Computed values

(110) zinc-blende cadmium(II) sulfide surface, 8.4 Å film by PET-OMAD-S (machine-learned potential) -> γ_surf 0.41 J/m^2
TaNi3 (Pmmn), (100) surface, 8.5 Å film by PBE -> γ_surf 2.25 J/m^2